We ran r2SCAN ΔSCF on r2SCAN+rVV10 geometries on a surface Ta atom (bonded to H and 3 N; level with the adsorbate-free surface's top heavy atom) beside reacted EtOH (split into C2H5O (on Ta) and H (on Ta)) on bare θ-TaN(0001), ending in Ta (adsorbed at a surface density of 1.12 × 10¹⁴ per cm²) (remark: its lab check passed, but had no case like this; the surface is metastable, as it has a lower form; its calibration, in a metal, may not carry over; other products may be lower) and found that its core-level Ta 4f7/2 binding energy (from the Fermi level, calibrated to one measured line) is 22.58 eV.